Within HSE06, a neutral Pb vacancy in a sheet of BaPbI (24-atom cell) is found to have a largest spin moment on one atom of 0.195 μB.